DFT results

Al in Fm-3m, cleavage through a sheet of Be on Al sites in the (111) plane, 3.63 Be per nm² or 1 per 4 primitive cells of the plane, neutral cell, cut between atomic planes 2.30 Å apart, with Be in the crystal before cleaving by r2SCAN meta-GGA -> Bader charge of Be 0.37 e, shortest Be-Al distance 2.736 Å, expansion normal to the sheet -0.14 Å
CdS in P6$_3$mc, #186, Be substituting for Cd at the I2 intrinsic stacking fault on (0001), q = 0 by r2SCAN meta-GGA -> Bader charge of Be (on the site nearest the fault plane) 1.69 e, distance from Be to its nearest atom (on the site nearest the fault plane) 2.179 Å, Bader charge of Be (far from the fault) 1.69 e, distance from Be to its nearest atom (far from the fault) 2.187 Å, relaxation volume (far from the fault) -27.9 Å³
Be_i in a-SiCN:H ([H] = 39 at.%), for q = 0, averaged over cells with only the lowest-energy site of each counted by r2SCAN meta-GGA (remark: the glass is a bond-switching model) -> Bader charge of Be 1.70 e, net spin moment 0 μB
Ru in Fm$\bar{3}$m, #225, beryllium on a ruthenium site at a coherent twin boundary (CTB) on (111) by r2SCAN meta-GGA -> Bader charge of Be (on the site nearest the fault plane) 1.40 e, distance from Be to its nearest atom (on the site nearest the fault plane) 2.649 Å, Bader charge of Be (far from the fault) 1.32 e, distance from Be to its nearest atom (far from the fault) 2.674 Å, relaxation volume (far from the fault) -2.8 Å³